[EAM (force field)] Co₃AlNi₄ in P2/m (remark: without LO-TO splitting): maximum zone-center phonon frequency (no LO-TO splitting) = 349 cm-1